Calculated properties

BaCu₂SiS₃Se (#1) was studied in DFT (r2SCAN), where its volume equals 23.0 Å³/atom.
NaSrRhF₆ (#149) was studied in DFT-PBEsol, where its static dielectric constant equals 7.0.
MgZrIrGa (#216) was studied in DFT (r2SCAN), where its bulk modulus equals 152 GPa.
Within HSE06+D3(BJ), In4SeS3 (Cm) is found to have a bulk modulus of 35 GPa.
Within DFT-PBEsol, HgMg₃S₄ (#115) is found to have a bulk modulus of 59 GPa.
Within RS-DDH, HgGeCl₆ (#148) is found to have a theoretical band gap of 2.72 eV.
Within DFT (r2SCAN), YCoAl₅ (#123) (+3% uniaxial strain along [100]) is found to have a volume of 17.4 Å³/atom.
Within BEEF-vdW, Hf₃TiCN₃ (#99) is found to have a density of states within about 0.2 eV of the Fermi level of 0.326 states/eV per atom.
AlCu (#141) was studied in SCAN (remark: doubtful: it includes the strain energy of another functional's geometry), where its formation energy equals -0.20 eV/atom. Measurements on AlCu (C2/m) find a formation enthalpy of -9.5 kcal/mol (298 K).
full-Heusler TiCo₂Ga (+4.5% biaxial strain in the (001) plane) was studied in SevenNet-l3i5 (machine-learned potential) (remark: without LO-TO splitting), where its highest zone-center phonon equals 195 cm-1.
Within hybrid DFT (HSE06), NbIrTiAl (F-43m) (on the lattice of NbIrCuAl) is found to have a theoretical band gap of 0.00 eV.
VPd (#10) was studied in r²SCAN+rVV10, where its formation energy equals -0.20 eV/atom.
W₂NbC₂Si (#8) was studied in rev-vdW-DF2 (remark: doubtful: the cell isn't fully relaxed), where its density of states within about 0.2 eV of the Fermi level equals 0.536 states/eV per atom.
BaLiCu2 (R3m) was studied in hybrid DFT (HSE06), where its formation energy equals 0.01 eV/atom.
Within DFT-PBEsol, Nb₃Ge₅As (#5) (remark: without LO-TO splitting) is found to have a highest zone-center phonon of 266 cm-1.
Mg₃Rh₂Cu (#123) was studied in DFT-PBEsol, where its lowest optical phonon at the zone centre (negative if imaginary) equals 105.1 cm⁻¹, its resistivity from phonons at 300 K (in the basal plane) equals 7.927 μΩ cm, its resistivity from phonons at 300 K (along c) equals 6.708 μΩ cm, its electron-phonon coupling constant λ equals 0.187 and its electrons' mean free path at 300 K equals 18.40 nm.
Within MACE-MPA-0 (machine-learned potential), BaAl₂Se₄ (#87) (remark: without LO-TO splitting) is found to have a highest zone-center phonon of 403 cm-1.
TiTaNb2Mo4 (R-3m) was studied in PET-MAD-S 1.6 (machine-learned potential), where its volume equals 16.7 Å³/atom.
corundum-type V₂O₃ was studied in DFT-PBEsol (remark: doubtful), where its lowest optical phonon at the zone centre (negative if imaginary) equals 228.4 cm⁻¹.
Ti₄ZrRh (#123) was studied in DFT-PBEsol (remark: doubtful), where its resistivity times mean free path, ρλ (along c) equals 23.33 10⁻¹⁶ Ω m².
Within PET-OMat-S (machine-learned potential), ZnCd₃S₂Se₂ (#8) is found to have a volume of 26.4 Å³/atom.
Within rVV10, In₂Ga₂SSe₃ (#6) is found to have a bulk modulus of 29 GPa.
Pd2PtSe6 (R-3) was studied in rev-vdW-DF2 (remark: doubtful: it includes the strain energy of another functional's geometry), where its energy of mixing from PdSe2 and PtSe2 in the P-3m1 structure equals 2.229 meV/atom.
Within WC, SrScGa₂ (#38) is found to have a density of states within about 0.2 eV of the Fermi level of 0.741 states/eV per atom and a mean Fermi velocity of 3.163 10⁵ m/s.